crystal & symmetry & case & functional & absolute reflectance anisotropy between polarizations at 555 nm [points] \\
\hline
CaLu3CO3 & Pm-3m & - & r²SCAN & 0 \\
VMg3O2N2 & No. 166 & - & r²SCAN & 3 \\
MgKSbTe & No. 129 & - & r²SCAN & 63 \\
Tb3PS2 & No. 71 & wavelength: 555, thickness: 200 & PBEsol & 2 \\